Ta$_2$Eu$_4$Na$_2$K$_2$O$_{13}$ in C2/c, monoclinic / r2SCAN / K 3p orbital occupancy per atom: 6.0 / occupied K 3p band center relative to the valence band maximum: -13.09 eV / Eu 5d orbital occupancy per atom: 1.2 / occupied Eu 5d band center relative to the valence band maximum: -2.87 eV / Eu 4f orbital occupancy per atom: 6.2 / occupied Eu 4f band center relative to the valence band maximum: -0.96 eV
Y$_2$CeLaN$_4$ in P2/m, monoclinic / r2SCAN / Ce 4f orbital occupancy per atom: 1.0 / DOS-weighted average of E − E$_F$ over occupied Ce 4f states: -0.92 eV / Y 4d orbital occupancy per atom: 1.4 / DOS-weighted average of E − E$_F$ over occupied Y 4d states: -2.65 eV / N 2p orbital occupancy per atom: 4.0 / DOS-weighted average of E − E$_F$ over occupied N 2p states: -2.58 eV